[r2SCAN+rVV10] α-cristobalite SiO2(101) surface with 4.9 single silanol groups per nm², band of the antisymmetric N-C stretch of CH3 bonded to N (3 modes per cell) at the reacting site after the step Mg-O-H* + Hf(NMe2)4 → Mg-O-Hf(NMe2)3* + HNMe2 (earlier: MgCp2 binds at O-H and loses Cp as CpH, then H2O replaces the grafted group's Cp with OH, releasing CpH), simulation cell of 1.6 nm² (remark: such values missed their lab check in r2SCAN+rVV10; the product may have lower forms): intensity-weighted average harmonic wavenumber = 1164 cm^-1
[DFT (r2SCAN)] ScAl (Pm-3m), vacancy-assisted antimony migration, Al-substitutional, in a pair with V_Al, rich limits at Δμ_i = 0 or zero vacancy formation energy, whichever is reached first, without other compounds (remark: this method missed its lab check; the whole cell distorts, so it may depend on the cell's size; an upper bound; diffusion in real samples may be far faster): Sc-rich activation energy for diffusion via equilibrium vacancies = 2.74 eV, Al-rich activation energy for diffusion via equilibrium vacancies = 3.72 eV
[DFT (r2SCAN)] anatase titanium dioxide (I41/amd), copper-for-titanium substitution, net spin moment: 4 μB for charge +1, 3 μB for charge 0 (remark: the same atoms are lower as another defect; the host also self-traps holes; such energies were too low in their lab check): vertical photoionization energy for hole emission from charge state +1 = 0.98 eV
[optB86b-vdW on r2SCAN geometries] rhodium aluminide (Pm-3m), vacancy-assisted germanium migration, substituting for Al, as a complex with a vacant Al site (remark: not checked against measurements): vacancy–solute binding energy, positive for attraction = 0.37 eV
[HSE06-D3(BJ)//r2SCAN+rVV10] bare α-Al2O3(1-102), etch step *OH + *OH → *O + H2O(g) (H2O forming from OH and a neighbouring OH; once the site has reacted with 2 HCl), 1.22 nm² cell (remark: not checked against measurements; the initial surface may have a lower form): activation barrier = 1.56 eV, backward activation energy E_a,b (adsorbed products as reference) = 0.09 eV
[a mean-field microkinetic model on optB88-vdW//rev-vdW-DF2 (worse than guessing on published processes)] thermal ALD of Rh on Rh(111) from RhH(PF3)4, then O2, then NH3, doses: 10 Pa for 2 s then 100 Pa for 10 s then 100 Pa for 10 s, with 5 s purges (remark: this model missed its lab check; unlimited, CVD-like growth from an endless supply of gas): net Rh loading per cycle at T = 100 °C = 2.9 atoms/nm²
[transition-state theory with Eckart tunneling on PW6B95-D3(BJ)//ωB97X-D3(BJ)] the gas-phase ligand exchange SiH2ClCH2CH3 + Zn(C2H5)2 → SiH2(CH2CH3)2 + Zn(C2H5)Cl (remark: not checked against measurements): log10 k at 100 °C (high-pressure limit, k in cm³ molecule⁻¹ s⁻¹) = -28.1, log10 k at 200 °C (high-pressure limit, k in cm³ molecule⁻¹ s⁻¹) = -25.5, log10 k at 300 °C (high-pressure limit, k in cm³ molecule⁻¹ s⁻¹) = -23.8, log10 k at 400 °C (high-pressure limit, k in cm³ molecule⁻¹ s⁻¹) = -22.6
[DFT (PBEsol)] (0001) surface of β-Si3N4 bearing 6.0 NH2 and 6.0 NH per square nanometer, band of the bend of NH bonded to Hf and Si (one mode per cell) at the reacting site after the step N-H* + N-HfCl3* → (N)2HfCl2* + HCl (earlier: HfCl4 binds at N-H and loses Cl as HCl), simulation cell of 1.5 nm² (remark: not checked against measurements; another conformer than in r2SCAN+rVV10; the product may have lower forms; rough, from few k-points): total in-plane IR intensity per cell (both components added) = 280 km/mol
[HSE06 ΔSCF on r2SCAN+rVV10 geometries] bare GaN (10-10) substrate, O atom (bonded to C; O-C 1.14 Å; one of 2 alike) of intact adsorbed W(CO)6, θ = 1.01 nm⁻² (remark: its lab check passed, but had no case like this; at best metastable, as a reacted form is lower; less sure, as electrons probably drifted into a level that the hole pulls down): E_B(O 1s) (adsorbate-free surface E_vac = 0, calibrated to one experimental line) = 539.35 eV
[r2SCAN+rVV10] Mg 2-mer on clean Si(100) reconstructed p(2×2) with buckled dimers, unreacted on the surface (remark: this method missed its lab check): energy change on going from the flat-lying to the heaped or upright form = 1.79 eV
[DFT (r2SCAN)] amorphous InGaZnO4 of low density (4.75 g/cm³), In atom (bonded to 5 O; 2.48 Å from the defect) at interstitial H (charge -1; as a hydroxyl; nearest metals In at 2.5 Å, Zn at 2.7 Å, Zn at 2.7 Å, In at 3.6 Å and Ga at 3.6 Å) (remark: not checked against measurements; a learned potential made the glass; metals trap two of the electrons, and in HSE06 such forms are almost never as stable as charge +1; without the cell's charged background, about 0.2 eV higher per unit of positive charge; with the core hole its sign may differ): ΔE_B(In 1s, initial state) with respect to the pristine-film In average = -0.34 eV, initial-state In 1s core-level binding energy shift relative to the same atom in the defect-free structure = -0.04 eV
[hybrid DFT (HSE06)] 4H-silicon carbide, sulfur-for-carbon substitution paired with a beryllium-for-silicon substitution, minimum-energy configuration at every charge state (remark: not checked against measurements): hydrostatic strain-induced shift in formation energy for charge state q = 0 at ΔV/V = -1.5% = 143 meV, hydrostatic strain-induced shift in formation energy for charge state q = 0 at ΔV/V = +1.5% = -143 meV, formation enthalpy change of the defect in charge state 0 with -2% equibiaxial strain in the (001) plane = 334 meV, formation enthalpy change of the defect in charge state 0 with +2% equibiaxial strain in the (001) plane = -350 meV, ΔE_form (-1% strain, uniaxial stress ∥ [100], q = 0, most stable orientation) = 64 meV, ΔE_form (+1% strain, uniaxial stress ∥ [100], q = 0, most stable orientation) = -75 meV
[r2SCAN+rVV10] zero-bias MIM junction of FE Hf0.5Zr0.5O2(001) (Pca2_1) with W(110) on both sides, 8 cation planes thick, ordered alloy, bcc W strained to fit the film, abrupt single-domain model, polarization counted from cubic fluorite, with 1/2 O removed and 1/2 N added for each outermost cation at its top interface, at the top electrode (remark: this method missed its lab check; includes any change in the interface's bonding): Δφ_Bn on switching P from pointing toward the electrode to pointing away from it = 0.32 eV, effective screening length λ_eff = 0.026 angstrom
[PBEsol on r2SCAN+rVV10 geometries] Ti-site co-substituted CaTiO3 perovskite (1 Ga + 1 Ta, 8-f.u. cell), stress-free P1 cell, most stable ordering found, pseudocubic frame with a ≤ b ≤ c (remark: not checked against measurements): avg. Ta Born effective charge (BEC, aa component) = 7.73 e, mean Born effective charge Z*_bb of Ta = 6.37 e, mean Ta Born charge Z* parallel to the c axis = 7.67 e, avg. Ga Born effective charge (BEC, aa component) = 4.23 e, mean Born effective charge Z*_bb of Ga = 4.02 e, mean Ga Born charge Z* parallel to the c axis = 4.26 e
[r2SCAN with a full core hole] Ga-Zn-O in the amorphous phase (Ga:Zn at. ratio 1:2), O atom (neighbours Ga at 1.90 Å (which has 4 O), Ga at 2.00 Å (5 O), Zn at 2.03 Å (4 O), Zn at 2.09 Å (4 O)), no defects, quench #4, broadening = 1 eV, energy calibrated to expt. ZnO peak (remark: not checked against measurements; a learned potential made the glass): peak absorption cross section at the oxygen K edge (1st peak out of 2) = 1.06 Mb, O K-edge XAS peak cross-section (peak 2 of 2) = 1.00 Mb
[LAK ΔSCF on r2SCAN geometries] In-Zn-O in the amorphous phase (In:Zn at. ratio 1:2), O atom (neighbours Zn at 2.00 Å (which has 3 O), In at 2.11 Å (6 O), In at 2.20 Å (6 O), Zn at 2.38 Å (4 O); 2.7 Å from the defect) at an O vacancy holding two H (charge 0; as two H on metals; the missing O was bonded to 2 In and 2 Zn; nearest metals In at 2.1 Å, Zn at 2.2 Å, Zn at 2.4 Å, In at 2.8 Å and Zn at 3.0 Å) (remark: not checked against measurements; a learned potential made the glass; includes a lasting rearrangement of the glass): ΔE_B(O 1s) with respect to the pristine-film O average = -0.35 eV
[DFT (r2SCAN)] nickel monosilicide (Pnma), freestanding 1.28-nm-thick (100)-oriented thin film, conduction along [010] at 300 K, slab of 20 atomic layers cleaved to leave Si 0.87 Å above the underlying Ni plane on each face, ordered array of 5.4 H adatoms per nm² on the upper face (remark: not checked against measurements): ballistic conductance per unit width for a Fermi level shift of -0.2 eV = 8.60 G₀/nm, ballistic conductance per unit width for a Fermi level shift of -0.1 eV = 7.85 G₀/nm, ballistic conductance per unit width for a Fermi level shift of +0.1 eV = 8.45 G₀/nm, ballistic conductance per unit width for a Fermi level shift of +0.2 eV = 8.68 G₀/nm
[DFT (r2SCAN)] amorphous In-Ga-Zn oxide (In:Ga:Zn = 1:2:1), O atom (bonded to 3 In and 1 Ga; 3.98 Å from the defect) at an O vacancy holding one H (charge +1; as H on metal; the missing O was bonded to 1 In and 2 Zn; nearest metals Zn at 1.9 Å, In at 1.9 Å, Zn at 1.9 Å, Ga at 3.5 Å and Ga at 3.7 Å) (remark: such values missed their lab check; a learned potential made the glass; includes a lasting rearrangement of the glass): ¹⁷O C_Q = 2.51 MHz, η_Q = 0.80
[optB88-vdW//rev-vdW-DF2] Al(CH3)3 adsorbed on Mo(110) precovered with 5.3 Cl per nm², 1.12 nm² cell (remark: the same calculation in rev-vdW-DF2 missed its lab check on clean surfaces; an adsorbed state may be short-lived): adsorbate binding energy (negative = attractive) = -1.10 eV, change in E_ads with respect to the pristine surface (positive = less strongly bound) = 0.67 eV
[PBEsol on HSE06 geometries] HZO (Pc), tungsten-for-hafnium substitution paired with a gallium-for-hafnium substitution, polar orthorhombic polymorph, (001) planes occupied alternately by hafnium and zirconium, defect with net charge -2, electron spin 3/2 and symmetry close to C1: N↑ − N↓ summed over all Ga atoms = 0.01 electrons, N↑ − N↓ summed over all Hf atoms = 0.05 electrons, N↑ − N↓ summed over all O atoms = 0.71 electrons, N↑ − N↓ summed over all W atoms = 1.99 electrons, N↑ − N↓ summed over all Zr atoms = 0.25 electrons
[hybrid DFT (HSE06)] near-interfacial aluminum vacancy in the Al2O3/Al0.25Ga0.75N(0001) system, Al0.25Ga0.75N (0001) Ga-face against Al2O3, interface 1, 6.0 Å into Al0.25Ga0.75N, site bonded to 4 N (remark: one site in one model): net spin magnetic moment in charge state -3 = 0.00 Bohr magnetons, nearest N–N spacing across the vacancy for q = -3 = 3.47 angstrom
[ωB97M-V/SMD//B3LYP-D4 with no outer waters] the aqueous conversion of [Mo(C4H3O6)(OH)(H2O)2] (octahedral, triplet, ligand bound by 1 alcohol O and 2 carboxyl O, protonated at alcohol O) to [Mo(C4H4O6)(OH)2(H2O)] (octahedral, triplet, ligand bound by 1 alcohol OH and 2 carboxyl O, protonated at alcohol O and coordinated alcohol O), balanced by liquid water; ligand, in any protonation state: L-tartrate (remark: not checked against measurements): ΔG° at 25 °C = 10.9 kJ mol⁻¹
[r2SCAN+rVV10] wurtzite AlN with Mg on 8.33% of the cation sites and Zr on 8.33% of the cation sites, (0001) film at +1% biaxial strain, one quasi-random Al40Mg4Zr4N48 cell, lowest unconstrained path found for polarization reversal in 48 formula units: V/N_cation at the transition state = 22.20 Å3, axial ratio c/a at the transition state = 1.556, theoretical energy gap (at the transition state) = 2.68 eV
[collision-limit rate theory on CCSD(T)//ωB97X-D3(BJ)] protolytic elimination of HCl from WH3(O)Cl + H2 to form WH4(O) in the gas phase (remark: the same calculation in ωB97M-V missed its lab check on rates; no saddle was found, and the real rate may be far lower): upper bound on log10 k_HPL at 100 °C (k in cm³/molecule/s) = -34.0, upper bound on log10 k_HPL at 200 °C (k in cm³/molecule/s) = -28.5, upper bound on log10 k_HPL at 300 °C (k in cm³/molecule/s) = -24.9, upper bound on log10 k_HPL at 400 °C (k in cm³/molecule/s) = -22.4